Simulation summary

## Ta2Si [I4/mcm], -1.6% uniaxial strain along [100]
r2SCAN results
unit-cell edge length c: 5.068 angstrom
calculated density: 13.56 g/cm^3
average nearest-neighbor distance: 2.593 angstrom
d_min(Ta–first shell): 2.622 angstrom
longest center-to-vertex distance in the Ta coordination polyhedron: 3.284 angstrom
average strain perpendicular to the loading direction: 0.535 %
lab value: unstrained Ta2Si (I4/mcm): density = 13.54 g/cm³ (X-ray); unstrained Ta2Si (tetragonal, I4/mcm): c = 5.039 Å